Calculations on B at the Ga position (B_{Ga}) (next to 4 Sb) in InGa3P2Sb2 (P-4m2) (1 in 12) with DFT-PBEsol yield a substitution energy of 1.33 eV.